First-principles data

Compound & Symmetry & Case & Theory & Remark & Energy above the non-magnetic state per 4-atom cell [eV] \\
\hline
Al3Hf & I4/mmm & free-standing 0.47 nm diameter [100] nanowire, D022 structure, 4 atoms per repeat, as Al3Hf, in a competing spin state with moments of up to 0.27 μB that sum to 0.4 μB & RPBE on rescaled r2SCAN geometries & functionals differ widely on its moments & -0.024 \\